Calculated properties

Formula; Space group; Case; Theory; Remark; Result; measured
ZnBe2N2; P-3m1; -; hybrid DFT (HSE06); -; calculated band gap E_g 4.67 eV; -
Rb4Pb3P4S15; No. 1; -; DFT (PBEsol); -; V/N 27.4 A^3/atom; -
Cu4NbS4Cl; No. 4; -; r2SCAN+rVV10; -; "theoretical density 4.47 g/cm3; formation energy with respect to competing phases 29 meV/atom; energy of cohesion 4.35 eV/atom"; -
LuOCl (lutetium oxide chloride); No. 59; -; hybrid DFT (HSE06); -; calculated band gap E_g 6.67 eV; -
Ba3Tm4O9; No. 146; species: CO2 H2O; DFT (r2SCAN); -; "negative of the reaction energy for CO2 uptake 2.72 eV per molecule; CO2 mass uptake (step 1) 3.6 %; negative of the reaction energy for H2O uptake 1.57 eV per molecule; H2O mass uptake (step 1) 1.5 %"; -
CsCuAu2S2; No. 63; -; r2SCAN+rVV10; -; V/N 26.4 A^3/atom; -
MnRuO4; No. 113; -; r2SCAN+U; -; "theoretical density 5.97 g/cm3; formation energy with respect to competing phases -12 meV/atom; N(E_F) 0.16 per eV per atom"; -
chrysoberyl (beryllium aluminium oxide); -; -; DFT (r2SCAN); -; enthalpy of formation -3.23 eV/atom; formation enthalpy = -2301 kJ/mol (298 K)
Li2BaSnSe4; No. 121; -; DFT (r2SCAN); -; "theoretical density 4.45 g/cm3; formation energy with respect to competing phases -34 meV/atom; energy of cohesion 3.69 eV/atom"; -
NaAlCrF6; No. 15; -; r2SCAN+U; the magnetic order is undecided; net magnetization 0.44 μ_B/atom; -
LiAl(SO4)2 (lithium aluminium sulfate); No. 1; -; DFT (r2SCAN); -; enthalpy of formation -2.00 eV/atom; -
RhNbO4; Cmmm; -; DFT (r2SCAN); -; "theoretical density 6.45 g/cm3; energy of cohesion 5.90 eV/atom; N(E_F) 0.133 per eV per atom"; -
Cs7V2F11; No. 139; -; r2SCAN+U; -; net magnetization 0.00 μ_B/atom; -
BaAgAs; No. 194; -; HSEsol; -; enthalpy of formation -0.93 eV/atom; -
Al5CrO8(OH)2; No. 1; -; r2SCAN+U; -; "shear modulus 154 GPa; Young's modulus 377 GPa"; -
K2NaInF6; Fm-3m; -; hybrid DFT (HSE06); -; "calculated E_g^dir 7.66 eV; theoretical density 3.42 g/cm3; formation energy with respect to competing phases 11 meV/atom"; -
black orthorhombic caesium lead triiodide; -; -; DFT (r2SCAN); -; "theoretical density 5.14 g/cm3; formation energy with respect to competing phases -20 meV/atom; energy of cohesion 2.66 eV/atom"; -
CrSi2O5(OH); No. 5; -; r2SCAN+U; -; enthalpy of formation -2.63 eV/atom; -
RbCoO2; No. 129; -; r2SCAN+U+rVV10; -; enthalpy of formation -1.38 eV/atom; -
LaYFe4; No. 216; -; DFT (PBE); -; enthalpy of formation 0.03 eV/atom; -
Ta6CN2; No. 162; -; DFT (r2SCAN); -; net magnetization 0.00 μ_B/atom; -
ZnCo4SiO8; No. 44; -; r2SCAN+U; -; "maximum local magnetic moment 2.54 Bohr magnetons; net magnetization 0.00 T; lowest energy among non-FM spin configurations, referenced to FM -10.5 meV per magnetic atom"; -
AgNiF3; No. 148; -; DFT (r2SCAN); the magnetic order is undecided; net magnetization 0.00 μ_B/atom; -
Y3Ni2; C2/m; -; DFT (r2SCAN); -; B_0 61 GPa; -